formula & symmetry & method & shortest distance from S to its first shell of neighbours [Å] & longest distance from S to its first shell of neighbours [Å] \\
\hline
SiS2 & P21/c & PBE+D3(BJ) & 2.136 & 2.147 \\